First-principles data

Formula & Method & Remark & Result \\
\hline
Sb substituting for Si in plane 4 (site 1, 4 Si neighbors) at the a-Mo$_{0.33}$Si$_{0.67}$/Si interface, sample 2 & r²SCAN & - & volume added by the dopant 8.89 Å³; energy left once the dopant is taken out 0.022 eV; volume change left once the dopant is taken out, in size 0.90 Å³ \\
insertion of B(OH) into the H$_{3}$C–SiH$_{3}$ bond & CCSD(T) (Psi4, basis: def2-TZVPD) & - & singlet-triplet gap of the attacker 292.60 kJ/mol \\
a Σ5(310) grain boundary in Cu with S in hole 1 and O for its roomy atom & PET-MAD (a learned potential) & - & segregation energy per defect -0.8 eV; boundary energy -0.33 J/m²; excess volume 1.44 Å \\
oxygen on a monolayer of Rh on Pt(111), after 30 L of O2 at 400 K & the mean of r²SCAN and BEEF-vdW & - & adsorption energy of the last O atoms -1.99 eV; mean O adsorption energy -2.23 eV \\
second structural variant of the Σ9(114) boundary in tungsten with one chlorine atom occupying interstice 2 and another replacing the host atom at the loosely packed site & HSE06 (our DFT code, on a learned potential's structure, coarse mesh) & - & segregation energy per defect -3.18 eV \\
oxygen on a monolayer of Cu on Cu on Ni(111) at +4% strain & the mean of r²SCAN and BEEF-vdW & - & O adsorption energy at 1/4 ML -1.66 eV; O adsorption energy from 1/4 to 1/2 ML -0.32 eV; O adsorption energy from 1/2 to 1 ML 1.10 eV; energy of swapping the top two layers under oxygen 0.00 eV/atom \\
a-Ti$_{0.50}$Si$_{0.50}$/Si contact sample #1 with Si-site As in the film (site #9, neighbors 6 × Ti, 3 × Si) & HSE06 (our DFT code, unrelaxed, k points: 2) & - & segregation energy from the bulk -0.65 eV; shift of the electron barrier 0.008 eV \\
O diffusion via O-Si⁴⁺-O around site 80 in model D of amorphous SiO$_{2}$ (Si-O-Si bond angles of 128° and 124°) & r²SCAN (VASP, on a learned potential's structure, repeats: 2x2x1) & - & formation energy relative to the atom in crystalline Si 4.11 eV \\
Σ11(332) grain boundary in W with B at interstitial site 2, O at interstitial site 3 and P at the most open substitutional site & LDA (CP2K, on a learned potential's structure, grid ry: 600, mesh ang: 28, transmission mesh ang: 130) & - & specific resistance 1.561 fΩ m² \\
F-doped Ir Σ9(221) grain boundary (F replacing Ir at the open site) & LDA (CP2K, on a learned potential's structure, grid ry: 600, mesh ang: 28, transmission mesh ang: 130) & - & specific resistance 0.841 fΩ m² \\
P_Si defect coordinated to 6 Ti and 2 Si at site 3 in plane 1 of Si/a-Ti$_{0.50}$Si$_{0.50}$ junction sample 11 & HSE06 (VASP, unrelaxed, k points: 2) & - & segregation energy from the bulk -0.96 eV; shift of the electron barrier -0.06 eV \\
amorphous Ti$_{0.50}$(Si,Ge)0.50 contact to Si$_{0.5}$Ge$_{0.5}$ with In replacing Ge in the film (wide sample 4, site 11, neighbouring atoms 4 Ti, 2 Ge and 1 Si) & r²SCAN (VASP, unrelaxed, spin orbit: False) & - & segregation energy from the bulk -0.77 eV; shift of the electron barrier 0.002 eV \\
Ir Σ3(111) GB with interstitial O at site 2 & LDA (VASP, on a learned potential's structure, mesh ang: 32) & - & segregation energy per defect -1.69 eV \\
oxygen on a monolayer of Rh on Pd(111) at +8% strain & the mean of r²SCAN and BEEF-vdW & a layer is far from its own lattice & O adsorption energy at 1/4 ML -2.90 eV; O adsorption energy from 1/4 to 1/2 ML -2.22 eV; O adsorption energy from 1/2 to 1 ML -1.69 eV; energy of swapping the top two layers under oxygen 0.27 eV/atom \\
Ge hopping along Si⁰-Si²⁺-O at a Si(001)/SiO2 interface, model A (entry 38: Si-Si 2.34 Å, Si-O-Si 143°) & r²SCAN (CP2K, relaxed) & - & formation energy relative to the atom in crystalline Si 4.70 eV \\
Na hopping along Si²⁺-O-Si²⁺ at a Si(001)/SiO2 interface, model B (across 15: Si-O-Si 143°) with charge +1 & HSE & - & energy change in the hop 0.000 eV \\